{"formula": "SiH4 adsorbed on Ni-terminated δ-Ni2Si(100) (axes b < a < c) precovered with 1.9 (EtCp) per nm²", "case": "1.57 nm² cell", "xc": "rev-vdW-DF2", "remark": "it may split as it lands", "shortest bond from adsorbate Si to surface Ni [Å]": 2.26, "shortest bond from adsorbate H to surface Ni [Å]": 1.56, "longest Si-H bond length within the adsorbate [Å]": 1.77}
{"formula": "SiH2(NMe2)2 adsorbed on bare NiSi(010), in the setting Pnma, whose b is the shortest axis", "case": "coverage 0.89 per nm², intact", "xc": "rev-vdW-DF2", "remark": "may include a relaxation of the slab itself; the thin slab distorts; the surface is metastable, as it has a lower form", "shortest bond from adsorbate Si to surface Ni [Å]": 2.24}
{"formula": "SiH2(NMe2)2 adsorbed on bare NiAl(110)", "case": "molecular adsorption, coverage 1.08 nm⁻²", "xc": "r2SCAN+rVV10", "shortest bond from adsorbate Si to surface Ni [Å]": 2.27, "shortest bond from adsorbate N to surface Al [Å]": 2.16, "shortest bond from adsorbate H to surface Ni [Å]": 1.54, "largest change in Si-H bond length on adsorption [Å]": 0.217, "largest change in Si-N bond length on adsorption [Å]": 0.111, "largest change in C-N bond length on adsorption [Å]": 0.029}
{"formula": "Si(CH3)3 on the (111) surface of nickel", "xc": "rev-vdW-DF2", "shortest bond from adsorbate Si to surface Ni [Å]": 2.53, "C-Si bond length within the adsorbate [Å]": 1.91}